| compound | symmetry | functional | maximum polar-mode LO frequency ω_LO [cm-1] |
|---|---|---|---|
| Ba3 Hf2 O9 Ti1 | P-3m1 | r2SCAN meta-GGA | 795 |
| CdZnSeS | P3m1 | r2SCAN meta-GGA | 330 |
| ZnBeTe2 | Pmc21 | r²SCAN and r²SCAN+rVV10 | 485 |
| Ge1 Ru1 Se1 | Pmn2_1 | r2SCAN meta-GGA | 316 |
| Cd1 Ge2 Mg1 P4 | I-4 | r2SCAN meta-GGA | 404 |
| MgNiO3 | R-3 | r²SCAN+U | 709 |
| Ba3Zn3(TeO6)(PO4)2 | P321 | r2SCAN meta-GGA | 1099 |
| Zn3V2TeO10 | P21/c | r2SCAN meta-GGA | 1049 |
| Cl4 Cs2 I2 Pd1 | I4/mmm | r²SCAN and r²SCAN+rVV10 | 346 |
| Ba1 Cu1 La1 S2 Se1 | Cmcm | r²SCAN and r²SCAN+rVV10 | 283 |
| F2 Mn1 O3 W1 | Cmcm | r²SCAN+U and HSE06 | 1026 |
| Li2CoCl4 | P2/m | r²SCAN+U and HSE06 | 364 |
| Ga1 S1 | R-3m | r²SCAN and r²SCAN+rVV10 | 360 |
| C10H16CoO10 | P-1 | r²SCAN+U+rVV10 and HSE06 | 3590 |
| double perovskite Sr2TbRuO6 | - | r²SCAN and HSE06 | 727 |
| Pd2 Se3 Tl1 | P-3m1 | r2SCAN meta-GGA | 240 |
| Fe1 Mn2 O6 W1 | P1 | r²SCAN+U and HSE06 | 793 |
| ZnC2S2O6F6 | R-3 | r²SCAN and r²SCAN+rVV10 | 1311 |
| Cu1 O6 Te1 Zn2 | P2_1/c | r²SCAN and HSE06 | 802 |
| Ba2 In2 O5 | P4/mmm | r2SCAN meta-GGA | 742 |
| Ba1 Ho2 O5 Zn1 | Pnma | r2SCAN meta-GGA | 608 |
| WCl6 | P-3m1 | r²SCAN and r²SCAN+rVV10 | 407 |
| Ca1 Co1 O6 Te1 | C2 | r²SCAN+U and HSE06 | 744 |
| BiF3 | Pnma | r2SCAN meta-GGA | 475 |